DFT results

| crystal | symmetry | functional | remark | formation energy [eV/atom] |
|---|---|---|---|---|
| BrClILi<sub>3</sub> | No. 9 | r2SCAN+D3(BJ) | doubtful: it includes the strain energy of another functional's geometry | -1.86 |